Computed values

Within r2SCAN meta-GGA, Sn2SbTe2 in R3m, No. 160 is found to have a net moment of 0.00 μB/atom.
CsAg in Pm-3m, No. 221 was studied in r2SCAN meta-GGA, where its net moment equals 0.00 μB/atom.
Tm2Te3 in Fddd, No. 70 was studied in r²SCAN+rVV10 (remark: 4f moments left out), where its net moment equals 0.00 μB/atom.
La3MnON4 in I4/mcm was studied in r2SCAN meta-GGA, where its net moment equals 0.00 μB/atom.
Within r2SCAN meta-GGA, RhSnSbO6 in P42nm, No. 102 is found to have a net moment of 0.00 μB/atom.
Ti3Tl in Pm-3n, No. 223 was studied in r2SCAN meta-GGA, where its net moment equals 0.00 μB/atom.
Within r2SCAN meta-GGA, Sn3Ge5Si2O20 in P2, No. 3 is found to have a net moment of 0.00 μB/atom.
K2LiVSi2 in P-4m2 was studied in LAK (remark: the magnetic order is undecided), where its net moment equals 0.00 μB/atom.